| crystal | space group | system | theory | result |
|---|---|---|---|---|
| ZrPtSe₄ | P2/c | (100) biaxial strain, ε = -1% | PBE+D3(BJ) | atomic volume 22.3 Å^3/atom |
| WMoN | P2/m | [010]–[100] shear strain: +4.5% | WC | DOS within ~0.2 eV of EF 0.567 states/eV per atom; E(ε) − E(0) 7.971 meV per atom; shearing stress 4.804 GPa |